Calculated properties

At the RPBE//rev-vdW-DF2 level, the reaction SiHCl₃* → SiHCl₂* + Cl* on Ni-terminated δ-Ni₂Si(100) (axes b < a < c) precovered with 5.7 CO per nm² (surface cell area 1.05 nm²) (remark: not checked against measurements; the layer rearranges into a higher form than its reference, and a lower one may exist; it may split as it lands) shows a surface reaction energy ΔE, each adsorbate in its own cell of -0.57 eV. According to r²SCAN+rVV10 with HSE06 band edges, the Co interstitial in ordered AlSb₀.₅As₀.₅ [P4̄m2] (ordered phase of the alloy, optimal growth conditions for incorporation, Co chemical potential -0.6 eV relative to its elemental reference) (remark: a lower state may be missing; the defect may not keep this charge in a larger cell; not checked against measurements) has an energy of formation for net charge +2 with the electron chemical potential at the VBM of 1.69 eV. At the r²SCAN+rVV10 on rescaled rev-vdW-DF2 geometries level, outward hopping of N atoms at the RhAl(110) surface with Al/Rh termination (4 N* per cell, areal density 5.3 nm⁻², weakest-binding N emerging from its minimum-energy site ≤ 2.15 Å deep to its minimum-energy surface site, other N* staying adsorbed) (remark: not checked against measurements; the highest saddle may be that of a move along the surface; not the effective barrier, as the route passes a lower minimum that would trap the atom) shows a transition-state energy relative to the initial state, excluding zero-point energy of 0.63 eV. According to r²SCAN on r²SCAN+rVV10 geometries, a C atom (bonded to H and 2 C, and to Si of the surface) of intact adsorbed acetylacetone (enol) on bare (112̄0) face of 4H-SiC (adsorbate coverage of 0.93 per nm²) (remark: at best metastable, as a reacted form is lower) has a ground-state Bader charge of C of -0.67 e, a net Bader charge of the core-ionized carbon atom, core-hole charge included of -1.26 e and a gain in QTAIM electron population of the adsorbate due to the core hole (exaggerates the charge transfer) of 0.47. At the HSE06 on r²SCAN+rVV10 geometries level, zinc blende GaN with Mg on 4.17% of the cation sites and Sn on 4.17% of the cation sites (stress-free, one quasi-random Ga44Mg2Sn2N48 cell) (remark: not checked against measurements) shows a ΔE_v relative to wurtzite (anion alignment) of 0.22 eV and a conduction band minimum relative to that of the wurtzite phase, anion-aligned of -0.22 eV. According to r²SCAN on r²SCAN+rVV10 geometries, an O atom (bonded to H and C, and to Ga of the surface; donating 2 H bonds to O) of intact adsorbed MeOH on OH-terminated β-Ga₂O₃(010) with 5.8 terminal and 5.8 bridging hydroxyls per nm² (adsorbate coverage of 0.73 per nm²) has a ground-state Bader charge of O of -1.25 e, a net Bader charge of the core-ionized oxygen atom, core-hole charge included of -0.94 e and a gain in QTAIM electron population of the adsorbate due to the core hole (exaggerates the charge transfer) of 0.17. At the RPBE//rev-vdW-DF2 level, the reaction MoH2(EtCp)2* → MoH2(cyclo[C(CH2CH2)CHCHCHCH])(EtCp)* + H* on Mo(110) precovered with 9.1 H per nm² (surface cell area 1.75 nm²) (remark: an adsorbate's ring lies on the surface, and has nearly left its metal) shows an activation energy from the adsorbed reactant of 1.27 eV. According to harmonic transition-state theory on optB88-vdW//rev-vdW-DF2, the reaction Ru(cyclo[CH2CHCHCHCHCH])(PhEt)* → Ru(PhEt)* + cyclo[CH2CHCHCHCHCH]* on Ru(0001) (PhEt: ethylbenzene) (remark: the same calculation in rev-vdW-DF2 missed its lab check on barriers; only an estimate, as no saddle converged) has a 300 °C reverse rate constant per site at unit coverages, log10(k/s⁻¹) of 2.6. According to DD-PBE0, substitutional F at the O site in a-InGaZnO with In:Ga:Zn = 1:3:2 (3-fold O site, pre-defect distances 1.82/1.88 Å to Ga and 1.94 Å to Zn) (remark: a learned potential made the glass; not checked against measurements; one site in one model) has a reaction energy E_r for occupying the vacant O site from ½F₂ (charge state going from 0 to +1, electron chemical potential at the CBM, negative if downhill) of -3.44 eV. At the DFT (PBEsol) level, the band of the umbrella of GeH3 bonded to Ge (one mode per cell) at the reacting site after the step Ge2H6(g) → Ge2H5* + H* (at the two atoms of one dimer (bare Si and bare Si)) on otherwise H-terminated Si(001)-2×1 (cell area 2.4 nm²) (remark: not checked against measurements; the product may have lower forms; rough, from few k-points) shows a total in-plane IR intensity per cell (both components added) of 260 km/mol. At the r2SCAN meta-GGA level, CoSi₂ [Fm3̄m] (fluorite structure, (110)[001] shear, other stress components relaxed) (remark: the structure may change to another form before the highest stress; past the first instability in r2SCAN) shows a strain energy at 28% shear strain of 217.5 meV/atom, a strain energy at 31.5% shear strain of 278.4 meV/atom, a strain energy at 35% shear strain of 348.2 meV/atom, a strain energy at 38.5% shear strain of 425.5 meV/atom and a strain energy at 42% shear strain of 439.4 meV/atom. According to harmonic transition-state theory on r²SCAN+rVV10//rev-vdW-DF2, the reaction Si3H8* → SiH3SiH2SiH2* + H* on Si-terminated PtSi(011) (axes b < a < c) precovered with 5.1 F per nm² (1.58 nm² cell) (remark: the same calculation in rev-vdW-DF2 missed its lab check on clean surfaces' barriers; it may split as it lands) has a log10 of the forward rate constant in s⁻¹ at 200 °C of 8.0, a log10 of the forward rate constant in s⁻¹ at 300 °C of 8.7 and a log10 of the forward rate constant in s⁻¹ at 400 °C of 9.1.